Simulation summary

- low-density a-InGaZnO4 model with ρ = 4.75 g·cm⁻³, O atom (bonded to 2 In, 1 Ga and 1 Zn; 3.60 Å from the defect) at interstitial H (charge +1; as a hydroxyl; nearest metals Zn at 2.5 Å, Ga at 2.6 Å, Zn at 2.6 Å, In at 2.6 Å and In at 2.8 Å): LAK on r2SCAN geometries (remark: such values missed their lab check; a learned potential made the glass) electric quadrupole coupling constant C_Q of the O-17 nucleus -1.96 MHz
- α-cristobalite SiO2(101) with 2.4 OSiMe3 and 2.4 OH per nm², O atom (in a molecule with no bond to the surface; bonded to H and C; accepting an H bond from O, donating an H bond to O) of intact adsorbed iPrOH, coverage 0.61 per nm²: r2SCAN ΔSCF on r2SCAN+rVV10 geometries (remark: not checked against measurements; one of several forms of this termination) core-level O 1s binding-energy shift (relative to O bonded to H and C in gaseous iPrOH) -1.03 eV, initial-state part of the O 1s shift (relative to O bonded to H and C in gaseous iPrOH) 0.28 eV, final-state (screening) part of the O 1s shift (relative to O bonded to H and C in gaseous iPrOH) -1.31 eV
- amorphous HfO2 surface with an OH density of 6.7 nm⁻², reaction Ru(tmm)(CO)3 → Ru(tmm)(CO)2* + CO (Ru(tmm)(CO)3 = tricarbonyl(trimethylenemethane)ruthenium) at a full inhibitor layer of trimethoxy(propyl)silane (bound by Si(nPr)(OMe)3 + H* → SiC5H13O2* + CH4O; 2.5 per nm²), less one molecule per cell,, 1.19 nm² cell: ωB97M-V//r2SCAN+rVV10 (remark: not checked against measurements; one patch of a glass that a learned potential made) apparent barrier (transition state vs. separated reactants) 0.98 eV, E_a from the adsorbed state 1.71 eV, ΔE_TS = E_TS(with inhibitor) − E_TS(without inhibitor), best site on each surface 0.27 eV, reaction energy with the products still adsorbed, referenced to the separated reactants 0.77 eV, ΔE_rxn (separated reactants → separated products) 0.90 eV
- otherwise H-passivated Si(110) surface, reaction SiH2Cl* → SiH* + HCl(g) (elimination from an adsorbed fragment; the group's Cl leaves with one of its own H atoms) at two bonded surface atoms (Si-SiH2Cl and Si-H), 1.25 nm² cell: r2SCAN+rVV10 R(Cl-H) in the transition-state geometry, new bond 1.49 Å, R(Si-Cl) in the transition-state geometry, bond broken 2.91 Å, R(Si-H) in the transition-state geometry, bond broken 1.74 Å, lower bound on the TS imaginary frequency 181 cm^-1